First-principles data

* bare zinc-blende ZnS(110), N atom (bonded to 2 C, and to Zn of the surface) of intact adsorbed pyridine, surface concentration Γ = 0.82 nm⁻²: r2SCAN+rVV10 bond length N-C 1.34 Å, bond length N-Zn (to the surface) 2.07 Å, height above the adsorbate-free surface's top heavy atom 1.5 Å
* bilayer of GaSe-type GaInS2 (S-In-Ga-S from the bottom) on SnS2 midway between AbC AbbA and AbC BccB stacking, stacking notation starts at the bottom, capitals mark anions, common in-plane lattice imposed on the layers: HSE06-D3(BJ) on r2SCAN+rVV10 geometries (remark: not checked against measurements) electrostatic potential step (vacuum above minus below) 447.9 mV
* HfZrO4 (Pc), Sr on Hf's site next to W on Hf's site, polar orthorhombic phase, Hf and Zr in alternate (001) planes, charge +1, spin 1/2, about C1 symmetry, nucleus: Hf with 7 O at 2.03 to 2.27 Å, 2.08 Å from the atom with the most spin: PBEsol on HSE06 geometries (remark: this charge is never the stable one) net spin on the atom (in its Voronoi cell) -0.009 electrons
* reaction Al(N(CH3)2)2(CH3)* → Al(N(CH3)2)(CH3)* + N(CH3)2* on Al-terminated D023-ZrAl3(110): rev-vdW-DF2 Al-N distance in the transition state (breaking bond) 2.84 Å, magnitude of the transition state's imaginary frequency (rigid slab) 159 cm-1, net Bader charge on the adsorbate in the transition state -1.24 e, zero-point correction to the forward barrier -0.05 eV
* inward diffusion of P at the Co/Si-terminated CoSi2(110) surface, 1.2 P atoms/nm², from its most stable site on the surface to that up to 2.15 Å deep: BEEF-vdW + harmonic transition-state theory on rescaled rev-vdW-DF2 geometries and vibrations (remark: not checked against measurements; the saddle leads to a state with a displaced host atom) log10 of the rate constant in s⁻¹ (200 °C) -22.8, log10 of the rate constant in s⁻¹ (300 °C) -16.7, log10 of the rate constant in s⁻¹ (400 °C) -12.3
* amorphous Hf2Si2O5N2, reaction Si-O + H2 → Si-H + H-O of one molecule with one Si-O bond, at one 1.63 Å bond picked as typical, with the attacked Si bonded to 1 O and 3 N, and the leaving O to 2 Si at an angle of 132° to the bond: r2SCAN on r2SCAN+rVV10 geometries (remark: not checked against measurements; a learned potential made the glass; the search is unsure in glasses with a metal) energy of the molecule beside the bond before it reacts (relative to the free gas and the empty glass) -0.11 eV
* wz-GaN:Ca,Si with 8.33% Ca and 8.33% Si as percentages of all cation sites, film orientation (0001), biaxial strain 0%, one Ga40Ca4Si4N48 SQS, switching path: uniform, via layered hexagonal: r2SCAN+rVV10 volume per cation site (at the transition state) 22.24 Å³, c/a ratio (at the transition state) 1.566, calculated band gap (at the transition state) 2.06 eV
* the reaction HI* → H* + I* on Mo(110) precovered with 12.5 CO per nm², 1.12 nm² cell: rev-vdW-DF2 (remark: this method missed its lab check on clean surfaces' barriers; the clean surface was searched harder than the layer; the saddle is mainly another motion than the bond's breaking; it binds differently on the clean surface; the clean surface's value is doubtful) energy of the transition state less that on the clean surface, both relative to the gas 1.43 eV